DFT (LDA) gives D022 niobium trialuminide a volume of 15 Å3/atom. HSEsol gives anti-La2O3-type Mg₃Sb₂ (-2.25% biaxial strain parallel to (0001), zero out-of-plane strain) a theoretical band gap of 0.7 eV. As measured, unstrained Mg3Sb2 (hexagonal, P-3m1) has a band gap of 0.82 eV. DFT-PBEsol predicts that Ba₂FeSnO₆ (No. 123) (-0.75% [001] uniaxial strain) (remark: doubtful) has a mean density of states in a window of roughly ±0.2 eV centred on EF of 0.101 states/eV per atom and a spin polarization near the Fermi level of 4.14 %. DFT-PBE gives Sm9Co5Si8 (Immm) a heat of formation of -0.6 eV/atom. DFT (LDA) gives RuCuAl₁₂ (No. 38) a volume of 15 Å3/atom. PET-OMat-S (machine-learned potential) gives Ag₅CuSn₂ (No. 6) a volume of 19 Å3/atom. WC gives Ta2Co (I4/mcm) a mean density of states in a window of roughly ±0.2 eV centred on EF of 0.876 states/eV per atom. DFT-PBEsol predicts that Ba2ScTaO6 (P4/mmm) (remark: doubtful) has an electron effective mass m* of 0.45 m_e.